SrCaSn in P31m, neutral Sr interstitial, 27-atom cell, from the pure elements
functional: AM05
remark: doubtful: it includes the strain energy of another functional's geometry
defect formation energy: 2.31 eV

Ta4W3Mo4 in C2/m, neutral W vacancy (next to 3 Mo, 3 Ta and 2 W), 44-atom cell, from the pure elements
functional: PET-OMat-S (machine-learned potential)
defect formation energy: 3.81 eV